compound, symmetry, theory, remark, result
NbGaCaO5, C2/c, r2SCAN shifted to the HSE06 gap, -, static refractive index n(0) 1.99; optical permittivity ε_opt 3.96; refractive index n (λ = 589 nm) 2.04; zero-frequency electronic birefringence Δn(0) 0.031; Δn at 589 nm 0.042; Abbe number 28
GaFeY4, P-1, DFT (r2SCAN), -, average Bader charge of Y 1.12 e; average Bader charge of Fe -2.16 e; average Bader charge of Ga -2.31 e
RuLuRa2O6, Fm-3m, DFT (r2SCAN), -, O 2p orbital occupancy per atom 5.1; DOS-weighted average of E − E_VBM over occupied O 2p states -2.48 eV
PtCo3Sc4, R-3m, DFT (r2SCAN), -, G 66.1 GPa; Young's modulus of elasticity 166 GPa; negative ratio of transverse to axial strain 0.26; ρ_calc 7.09 g cm⁻³; bulk modulus (K) 113 GPa; AU 0.00
La6ScIn5, P2/m, DFT (r2SCAN), "metallic, and in good metals electrons carry most of the heat", bulk/shear modulus ratio 2.17; P-wave velocity VP 3.28 km/s; S-wave velocity VS 1.75 km/s; average acoustic velocity 1.96 km/s; ΘD 187 K; amorphous limit of the lattice thermal conductivity 0.39 W/m-K
La2Li2Si3, Cmcm, DFT (r2SCAN), -, imaginary part of the dielectric constant due to interband transitions at 0.5 eV 35; imaginary part of the dielectric constant due to interband transitions at 0.75 eV 22; imaginary part of the dielectric constant due to interband transitions at 1 eV 14; imaginary part of the dielectric constant due to interband transitions at 1.25 eV 13; imaginary part of the dielectric constant due to interband transitions at 1.5 eV 16; imaginary part of the dielectric constant due to interband transitions at 2 eV 18
EuKF4, Pnma, DFT (r2SCAN), -, spontaneous magnetization 0.80 T
AlRu5Nb4, P4/mmm, DFT (r2SCAN), -, formation energy per atom -0.40 eV atom⁻¹